Crystal & Symmetry & System & Method & Remark & Result \\
\hline
ZrC & Fm-3m & Au migration by the vacancy mechanism, on C's site, paired with a vacancy of C & RPBE on r2SCAN geometries & not checked against measurements; activation energies built on it missed their lab check & migration barrier (in all three dimensions) 3.25 eV; top of the highest hop in which the guest moves (above the lowest guest-vacancy pair) 2.13 eV \\
bixbyite indium sesquioxide & - & C–H complex ($\mathrm{C_{O}}$–$\mathrm{H_{i}}$), M$_{tot}$ = 0 μ_B at q = +3, M$_{tot}$ = 1 μ_B at q = +2, metastable state at q = +3 & HSE06 & it has rearranged away from the named sites; one charge is never the lowest (negative U); the host also self-traps holes; such energies were too low in their lab check & vertical emission energy if radiative (hole capture at charge +2) 0.15 eV \\
gaseous NBr & - & name: nitrogen monobromide & binary-encounter-Bethe (BEB) theory on G0W0 levels//ωB97X-D3(BJ) & not checked against measurements & electron energy at the peak of the ionization cross section 72 eV \\
cubic indium monophosphide & F$\bar{4}$3m, #216 & Mg–Si complex ($\mathrm{Mg_{In}}$–$\mathrm{Si_{In}}$), charge state 0, Cs symmetry & RPBE at r2SCAN's lattice & further local modes may be missing & mean distance from Si to 4 P neighbours (for the defect's Si, 64-site cell, one k-point) 2.307 Å; mean distance from Mg to 4 P neighbours (for the defect's Mg, 64-site cell, one k-point) 2.526 Å \\
zinc-blende GaAs & F-43m & C on As's site next to a vacancy of As, net spin 0 μB at charge +2 and 1 μB at charge +1 & DD-r2SCAN & one charge is never the lowest (negative U) & transition level above valence band (+2/+1) 0.42 eV; transition level below conduction band (+2/+1) 0.93 eV \\
interstitial O near the interface of SiO$_{2}$ on the polar faces of 4H-SiC & - & 0.3 Å into the 4H-SiC from interface 1, the Si face, (0001), of 4H-SiC against SiO2, bonded to 1 C + 1 Si at charge 0, bonded to 2 Si at charge -2, Fermi level at the VBM of 4H-SiC, against O2 molecules & HSE06 & one site in one model; not checked against measurements & formation energy (charge 0) -0.71 eV \\
metal-ferroelectric-metal stack of (111)-oriented Pca2_1 Hf$_{0.5}$Zr$_{0.5}$O$_{2}$ and Rh(111) electrodes at zero bias & - & 6 cation planes thick, ordered alloy, fcc Rh strained to fit the film, abrupt single-domain model, polarization counted from cubic fluorite, with 1 O added for each outermost cation at its top interface, at the top electrode & TASK on r2SCAN+rVV10 geometries & the same calculation in r2SCAN+rVV10 missed its lab check; includes any change in the interface's bonding & change in the electron barrier on polarization switching (pointing away from the electrode minus toward it) -0.15 eV \\
Al-site Mg at the coincidence interface of RuAl(110) on O-terminated α-quartz SiO$_{2}$(0001) & - & substitutional at the Al site under greatest compression, 1.26 nm² per solute, 10:6 supercell matching, rotation 0°, in-plane strain in SiO$_{2}$ of 1.1% and -1% & r²SCAN & not checked against measurements; an idealized interface, with no sites tried inside the SiO2; the partner has distorted; may not be fully relaxed; the host has moments that may be an artifact; the interface was relaxed in a higher electronic state & segregation energy from a substitutional site in bulk RuAl (negative if bound) -2.30 eV \\